First-principles data

[r2SCAN+rVV10] clean Ta(110), F atom (in C4F2; bonded to C; F-C 1.38 Å) of reacted hexafluorobutadiene (split into 4 × F (on Ta) and C4F2 (on Ta)), at a coverage of 0.81/nm² (remark: other products may be lower): z coordinate relative to the highest non-hydrogen atom of the slab without adsorbate = 2.9 Å
[r2SCAN+rVV10] clean Cu(100), Cl atom (in Cl5Si2; bonded to Si, and to Cu of the surface; Cl-Si 2.17 Å, Cl-surface Cu 2.55 Å) of reacted Si2Cl6 (split into Cl5Si2 (on Cu) and Cl (on Cu)), at a coverage of 0.99/nm² (remark: other products may be lower): z coordinate relative to the highest non-hydrogen atom of the slab without adsorbate = 2.6 Å